Computed values

Ta5CN4 [P-6m2, #187], fluorine-for-nitrogen substitution (F_N) (site 2 of 2), 1 out of 16
functional: HISS
density of states N(E) averaged over approximately E_F ± 0.4 eV: 0.149 states/eV per atom

B-Ta2O5 [C2/c], (001) surface, 10.7 Å film
functional: HSE06
surface formation energy: 1.62 J/m²